Calculated properties

According to BEEF-vdW, Rb4KH5 [#166] has a G_Hill of 8.88 GPa, a VRH Young's modulus of 21.21 GPa, an elastic stiffness constant C11 of 22.99 GPa, an elastic stiffness constant C12 of 5.60 GPa and an elastic stiffness constant C13 of 5.99 GPa.

At the MACE-MPA-0 (machine-learned potential) level, IrPd3Al4 [#123] shows a formation enthalpy of -0.89 eV atom⁻¹.

According to PBEsol, MoW2 [#67] has a V/N of 15.6 Å³/atom.

According to BEEF-vdW, Na5Li3S4 [#6] has a formation enthalpy of -1.21 eV atom⁻¹.

According to HSE06, Sn3GeO8 [#115] (-1% (110) biaxial strain) has a calculated direct band gap of 3.525 eV.

According to HSE06, WRuRhPt [#47] has a calculated energy gap of 0.00 eV.

At the optPBE-vdW level, TeSe2 [#12] (uniaxial [001] strain of -1%) (remark: without LO-TO splitting) shows a maximum zone-center phonon frequency (no LO-TO splitting) of 196 1/cm.

At the AM05 level, PtAu2 [#12] (uniaxial [100] strain of -2.4%) shows a density of states within about 0.2 eV of the Fermi energy of 0.578 states/eV per atom.

According to SevenNet-l3i5 (machine-learned potential), HfSi2Ge3N8 [C2/m] has a V/N of 10.2 Å³/atom.

At the LDA (VWN) level, Ba2SrCaTe4 [Cmmm] shows a directionally averaged hole effective mass (harmonic mean) of 0.341 m_e.

At the B3LYP level, CsRbH2 [#160] shows a calculated direct band gap of 4.050 eV.

According to HSE06, BaPdInZn2 [#107] (lattice parameters set to BaPdInSn2 values) has a density of states within about 0.2 eV of the Fermi energy of 0.614 states/eV per atom.

At the HSE06 level, Pb4GeSn3 [#215] shows a formation enthalpy of 0.19 eV atom⁻¹.

According to HSE06, Cd2HgZnTe4 [#8] has a calculated energy gap of 1.13 eV.

According to WC, Li3Lu2ScSe6 [#162] has an average electron effective mass of 0.53 m_e.

At the PET-OMat-S (machine-learned potential) level, LaPtC2 [#38] shows a B0 of 135 GPa.

According to PBEsol, Y3AuAl3Si2 [#189] (remark: without LO-TO splitting) has a maximum zone-center phonon frequency (no LO-TO splitting) of 306 1/cm.

According to PBEsol, P4SeTe5 [#12] has a formation enthalpy of 0.13 eV atom⁻¹.

At the PBEsol level, CaHgI2 [#166] shows a θD from elastic constants of 95.90 K.

According to TASK, In2Ga2STe3 [#156] has a calculated direct band gap of 1.232 eV.

According to PET-MAD-S 1.6 (machine-learned potential), Zn4Pb2Se4TeS [#8] (remark: without LO-TO splitting) has a maximum zone-center phonon frequency (no LO-TO splitting) of 326 1/cm.

According to PBEsol+D3(BJ), NaLaTe2 [#166] has an average electron effective mass of 0.40 m_e.

According to PET-MAD-S 1.6 (machine-learned potential), KTlSi [#187] has a V/N of 32.0 Å³/atom.

According to LDA, Sn5SSe2Te2 [#160] (remark: doubtful: it includes the strain energy of another functional's geometry) has a formation enthalpy of -0.38 eV atom⁻¹.